Computed values

ordered SnS₀.₅Se₁.₅ (P2₁/m, monoclinic), two-dimensional crystal, 1 layer; r2SCAN+D3(BJ); cleavage energy: 0.3 J m⁻²